| crystal | case | theory | remark | base-10 logarithm of the equilibrium fractional coverage of the intact adsorbate at 250 °C, without reactions |
|---|---|---|---|---|
| amorphous SiO2 with 4.1 OH per 100 Å² of surface | dimethylbis(methylcyclopentadienyl)hafnium adsorbed on a full inhibitor layer of bis(dimethylamino)dimethylsilane (bound by SiMe2(NMe2)2 + H* → SiC4H12N* + C2H7N; 2.1 per nm²), in-plane cell area 1.45 nm², pressure of the gas 10 Pa | transition-state theory on HSE06-D3(BJ)//r2SCAN+rVV10 | not checked against measurements; one patch of a glass that a learned potential made; the slab has a lower form; with estimated vibrations | -6.1 |